tetragonal Cu3Ag [P4/nmm] / DFT-r2SCAN / mean Bader charge (Cu): 0.02 e / mean Bader charge (Ag): -0.05 e
orthorhombic VW3B4 [Pmm2] / DFT-r2SCAN / mean Bader charge (V): 1.18 e / mean Bader charge (W): 0.76 e / mean Bader charge (B): -0.86 e
tetragonal Ag4HfSe4 [I-42m] / r2SCAN+rVV10 / mean Bader charge (Ag): 0.29 e / mean Bader charge (Hf): 1.90 e / mean Bader charge (Se): -0.77 e
Th3Ni5 [P-62m] / DFT-r2SCAN / mean Bader charge (Th): 1.41 e / mean Bader charge (Ni): -0.85 e
tetragonal Sc3Pd2In [P4/mmm] / DFT-r2SCAN / mean Bader charge (Sc): 1.53 e / mean Bader charge (Pd): -1.69 e / mean Bader charge (In): -1.21 e
Zr2Mn3Ir [R-3m] / DFT-r2SCAN / mean Bader charge (Zr): 1.39 e / mean Bader charge (Mn): -0.19 e / mean Bader charge (Ir): -2.23 e
orthorhombic CsNaPtSb2 [Cmcm] / r2SCAN+rVV10 / mean Bader charge (Cs): 0.69 e / mean Bader charge (Na): 0.83 e / mean Bader charge (Pt): -0.89 e / mean Bader charge (Sb): -0.32 e
orthorhombic Ca2LaRh [Pnma] / DFT-r2SCAN / mean Bader charge (Ca): 1.16 e / mean Bader charge (La): 0.26 e / mean Bader charge (Rh): -2.58 e
tetragonal W2FeRh9 [P4/mmm] / DFT-r2SCAN / mean Bader charge (W): 1.14 e / mean Bader charge (Fe): 0.77 e / mean Bader charge (Rh): -0.34 e
rhombohedral Cs2TlRh3F12 [R-3m] / DFT-r2SCAN / mean Bader charge (Cs): 0.95 e / mean Bader charge (Tl): 0.89 e / mean Bader charge (Rh): 1.69 e / mean Bader charge (F): -0.65 e
AlTeSe4 [P2/m] / r2SCAN+rVV10 / mean Bader charge (Al): 2.23 e / mean Bader charge (Te): 0.92 e / mean Bader charge (Se): -0.79 e
trigonal Ir2In3 [P-3m1] / DFT-r2SCAN / mean Bader charge (Ir): -1.09 e / mean Bader charge (In): 0.73 e